| crystal | symmetry | case | theory | remark | result |
|---|---|---|---|---|---|
| the gas-phase dissociative electron attachment e⁻ + HfCl3(NSi2H6) → HfCl3 + NSi2H6⁻ | - | - | PBE0-D3(BJ)//ωB97X-D3(BJ) | not checked against measurements | thermochemical onset at 0 K 2.05 eV |
| PF3 adsorbed on the silicon-terminated (112) face of tetragonal MoSi2 already carrying 15.7 silicon adatoms per square nanometer | - | 1.65 nm² of surface per periodic cell | optB88-vdW//rev-vdW-DF2 | the same calculation in rev-vdW-DF2 missed its lab check on clean surfaces; the search may have missed a lower arrangement of the layer; the layer is metastable | binding energy to the surface (negative if bound) -0.54 eV |
| Ta2N | P-31m | W diffusion via vacancies, substitutional on the Ta site, paired with V_Ta | optB86b-vdW on r²SCAN geometries | the same calculation in r2SCAN missed its lab check | Q at fixed vacancy concentration 3.44 eV |
| *COOH → *CO2 + *H over Ru(10-11) | - | - | r²SCAN+rVV10//rev-vdW-DF2 | the same calculation in rev-vdW-DF2 missed its lab check | energy barrier for the surface reaction from the adsorbed initial state 0.89 eV |